{"compound": "Pb2Bi2Po2S3", "space_group": "P-3m1", "method": "HSE06 with spin-orbit coupling", "energy gap Eg from HSE06 with spin-orbit interaction [eV]": 0.00, "E_inv (HSE06, negative for inverted bands) [eV]": -0.58}
{"compound": "AgHg2GaTe4", "space_group": "I-42m", "method": "HSE06 with spin-orbit coupling", "energy gap Eg from HSE06 with spin-orbit interaction [eV]": 0.33, "E_inv (HSE06, negative for inverted bands) [eV]": 0.33}